Calculated properties

Within PBEsol + SOC + Boltzmann transport, single Ti atom adsorbed on the fcc Ir(111) surface in each periodic cell (surface area per cell: 102 Å²) (remark: the same calculation in r2SCAN missed its lab check) is found to have a diffuseness 1 - p of electron scattering (share of drift momentum lost, 0 if specular) of 0.686, an added resistivity times thickness per surface of a thick film of 4.27 μΩ cm nm, a diffuse-scattering cross-section per defect of 19.5 Å² and a rise in resistivity times thickness over the clean surface's, scaled to one defect per nm² of 1.22 μΩ cm nm.
molybdenum (211) surface (bcc) with one chemisorbed or physisorbed aluminum atom per cell (surface area per cell: 146 Å²) was studied in PBEsol + Boltzmann transport (remark: the same calculation in r2SCAN missed its lab check), where its diffuseness 1 - p of electron scattering (share of drift momentum lost, 0 if specular) equals 0.595, its added resistivity times thickness per surface of a thick film (averaged over current directions) equals 6.63 μΩ cm nm, its added resistivity times thickness per surface of a thick film (current along [1-1-1]) equals 5.87 μΩ cm nm, its added resistivity times thickness per surface of a thick film (current along [01-1]) equals 7.39 μΩ cm nm, its diffuse-scattering cross-section per defect equals 24.5 Å² and its rise in resistivity times thickness over the clean surface's, scaled to one defect per nm² equals 2.73 μΩ cm nm.
fcc Cu(100) with a F coverage of 7.8 atoms/nm², randomly deposited and annealed (averaged over 2 configurations, surface cell area 102 Å²) was studied in LAK + Boltzmann transport (remark: the same calculation in r2SCAN missed its lab check), where its diffuseness 1 - p of electron scattering (share of drift momentum lost, 0 if specular) equals 0.382 and its added resistivity times thickness per surface of a thick film equals 4.36 μΩ cm nm.
H-terminated fcc Rh(111) (ordered 1×1 adlayer, θ = 1 ML) (primitive surface unit cell) was studied in LAK + Boltzmann transport (remark: the same calculation in r2SCAN missed its lab check; the layer's order was imposed; the layer has no moiré or disorder to scatter from), where its diffuseness 1 - p of electron scattering (share of drift momentum lost, 0 if specular) equals 0.569 and its added resistivity times thickness per surface of a thick film equals 2.95 μΩ cm nm.